Calculated properties

When CuNaSe in P4/nmm (element: Cu) is calculated with r2SCAN, harmonic, the 1D u_rms(Cu) at 298 K (r2SCAN) is 0.189 Å.

We ran r2SCAN, harmonic on Cu2CsS2 in I4/mmm (element: Cu) and found that its 1D u_rms(Cu) at 298 K (r2SCAN) is 0.120 Å.